DFT results

Calculations on the reaction RhCp(CO)2* → RhCp(CO)* + CO* on Rh(211) precovered with 7.9 NH per nm² (simulation cell of 1.78 nm² in the surface plane) with harmonic transition-state theory on RPBE//rev-vdW-DF2 (remark: the barrier may be too high, as the path starts above the reactants' lowest state; may be too fast, as any rise to the separated fragments isn't counted) yield a log10 of the reactive uptake coefficient at 300 °C, excluding site blocking by the layer of -12.4.
Calculations on a Ga atom (bonded to 6 O; 3.67 Å from the defect) at interstitial H (charge -1; as H on metal; nearest metals Ga at 1.5 Å, Ga at 2.7 Å, Ga at 2.8 Å, Ga at 2.9 Å and Ga at 3.1 Å) in amorphous indium-gallium oxide (1:5 In:Ga) with HSE06 on r2SCAN geometries (remark: such values missed their lab check; a learned potential made the glass; usually not the lowest form at this charge; the sign means little, as η is near 1) yield a quadrupole interaction constant C_Q of the ⁷¹Ga nucleus of 16.3 MHz.